DFT results

With PBE, we obtain for a (11-20)-oriented film of HfAl (about 8 Å thick, with Lu for the outermost Al) an avg. NN distance r_NN of 2.920 Å, a geometric thickness (center to center of the outermost atoms) of 6.520 Å and a shortest interatomic distance between a substituted site and the remainder of the film of 3.028 Å.
With PBE, we obtain for rhombohedral In (R-3m, no. 166) a DOS near E_F (about ±0.4 eV) of 0.465 states/eV per atom.
Calculations on the B(Al) defect in cubic AlGa3N4 (P-43m, no. 215) (1 in 4) with r2SCAN yield an energy of substitution of 2.32 eV.
Calculations on cubic LaBi3Se4 (Pm-3m, no. 221) with PET-OMat-S (machine-learned potential) yield an E_f of -0.61 eV atom⁻¹.
With r2SCAN, we obtain for the NaCl-type YAs(001) surface (5.7 Å film) an avg. NN distance r_NN of 2.865 Å, a film thickness measured between the outermost atomic centers of 3.063 Å and a minimum nearest-neighbour distance of 2.865 Å.
With LDA, we obtain for the A-Gd2O3(0001) surface (17.3 Å film) an avg. NN distance r_NN of 2.281 Å, a film thickness measured between the outermost atomic centers of 15.61 Å and a minimum nearest-neighbour distance of 2.213 Å.
Calculations on the neutral V(As) defect (site 4 of 4) in monoclinic Ga5PAs4 (Cm, no. 8) (30-atom cell) with r²SCAN+D3(BJ) (remark: doubtful) yield a net μ_spin per cell of 0.323 μ_B and a highest spin moment of any atom of 0.040 μ_B.
With PET-OMat-S (machine-learned potential), we obtain for the Ge(Ga) defect (site 2 of 3) in orthorhombic Ga4AlB3N8 (Pmm2, no. 25) (1 in 8) an energy of substitution of 1.04 eV.